Simulation summary

When the (010) surface of Cs2Zn2STe2 (space group C2/m) (11.0 Å film) is calculated with r2SCAN+D4, the γ_surf is 0.30 J/m2.

We ran r2SCAN+D3(BJ) on a Mo-on-Al substitution in WAlO4 (space group C2/m) (sublattice concentration 1/8) and found that its total spin magnetic moment of the cell is 3 μB and its maximum atom-resolved spin moment is 1.664 μB.

When Pd9PtAl4 (space group P1) (pair in the close arrangement) is calculated with r2SCAN+D3(BJ) (remark: doubtful: it includes the strain energy of another functional's geometry), the E_int of the pair (< 0 for attraction) is 0.164 eV.

When BaPt2GeBi(010) (space group P21/m) (7.0 Å thick layer) is calculated with HSE06, the computed E_gap is 0.00 eV.